| Crystal | Space group | Functional | Result |
|---|---|---|---|
| RuCu4Zn2 | R-3m | r²SCAN | formation energy from the elements 0.01 eV per atom |
| Cr3Ir4O14 | Pnnm | r2SCAN+U | formation energy from the elements -1.52 eV per atom |
| Si2H6S | Pnn2 | HSE | calculated E_gap 5.27 eV |
| magnesium hexafluorozirconate | R-3 | r²SCAN | ρ_calc 3.12 g cm⁻³; cohesive energy 5.55 eV per atom |